According to HISS, an O vacancy with added S near the interface of amorphous Al2O3 on amorphous InGa3Zn2O8 (0.3 Å into the amorphous InGa3Zn2O8 from interface 1) (remark: one site in one model; includes a wider rearrangement of the stack; an unsure charge correction; the same calculation in HSE06 missed its lab check) has a transition level above valence band of amorphous InGa3Zn2O8 (+4/0) of 2.52 eV. At the DFT-HSE06 level, H interstitial near the amorphous HfO₂/amorphous InGa₃Zn₂O₈ interface (4.9 Å from interface 1 in a-InGa₃Zn₂O₈, bonded to 1 O for q = +1 and to 1 Ga + 1 Zn for q = -1) (remark: one site in one model; a metastable level; a charge may be bound only by the small cell; this method missed its lab check) shows a transition level above valence band of amorphous InGa3Zn2O8 (0/-1) of 1.50 eV, a transition level below conduction band of amorphous InGa3Zn2O8 (0/-1) of 1.36 eV, a transition level above valence band of amorphous HfO2 (0/-1) of 1.09 eV and a transition level below conduction band of amorphous HfO2 (0/-1) of 4.47 eV.